DFT results

* N2ScY (Pmmn): PET-OMat-S (machine-learned potential) bulk modulus B 171 GPa
* CdHgSe8Zn6 (P3m1): PET-MAD-S 1.6 (machine-learned potential) bulk modulus B 56 GPa
* LiLu2AuO2Te2 (P-4m2): DFT-PBEsol bulk modulus B 78 GPa
* CuMgScSn (F-43m): HISS bulk modulus B 72 GPa